Simulation summary

compound, symmetry, functional, shear modulus (Hill average) [GPa], Young's modulus (Hill average) [GPa], elastic constant C11 [GPa], elastic constant C12 [GPa], elastic constant C13 [GPa], elastic constant C33 [GPa]
MgCd4S5, I-4, PET-OMAD-S+D3(BJ) (machine-learned potential), 15.57, 43.18, 80.29, 52.84, 58.17, 74.56